Calculated properties

| compound | space group | functional | remark | result |
|---|---|---|---|---|
| Fe2Ni9Cu | P4/mmm | r2SCAN | - | net magnetic moment 1.0 μB/atom |
| ErNaP₂S₆ | P1̄, no. 2 | derived from HSE06, and from the study of self-trapping (r2SCAN, with the carrier's self-interaction removed), with any spin-orbit correction | 4f levels left out | calculated band gap, with any spin-orbit shift, less the depth of the self-trapped hole's level 3.07 eV |